DFT results

Cs2Bi2O5 (space group P1), -2.25% uniaxial strain along [100]; evGW0@r2SCAN; computed smallest direct gap 3.312 eV